ZnTe in P4_2/mnm, #136, [110], [001] shear strain component = +1.5% by HSE06 → computed smallest direct gap 2.233 eV, median energy of the optical transitions 5.360 eV, energy relative to the unstrained cell 0.404 meV/atom, shear stress 0.277 GPa [expt.: unstrained ZnTe (F-43m): band gap = 2.3 eV (bulk)]
C6H3I2NO3 in P-1 by GW (G0W0@HSE06) → computed smallest direct gap 4.733 eV